DFT results

rev-vdW-DF2//r2SCAN+rVV10 predicts that the reaction Si-H* + TaF5 → Si-TaF4* + HF (ligand exchange on a hydrogen-ended surface) on Si(100)-(2×1):H (one H per dimer atom) (1.18 nm² cell) (remark: not checked against measurements) has a reactant adsorption energy (negative if bound) of -0.52 eV, a reaction energy from separated reactants to separated products of 1.09 eV, a ΔE (separated reactants → adsorbed products, before desorption) of 0.85 eV and a ΔE for desorption of the volatile product of 0.24 eV.
HSE06-D3(BJ)//r2SCAN+rVV10 predicts that the etch step (*NH)SiF2(CH3) + HCl(g) → *NH2 + SiClF2(CH3)(g) (HCl breaking the last Si-N back bond) on single-silanol-terminated (101) surface of α-cristobalite SiO2 with a hydroxyl density of 4.9 nm⁻² (1.63 nm² cell) (remark: not checked against measurements) has a reactant adsorption energy (negative if bound) of -0.36 eV, a reaction energy from separated reactants to separated products of 0.06 eV, a ΔE on going from isolated reactants to isolated products at the preferred site among those tested of -0.05 eV, an energy of the adsorbed products relative to the separated reactants of -0.46 eV and an energy required to desorb the volatile reaction product of 0.52 eV.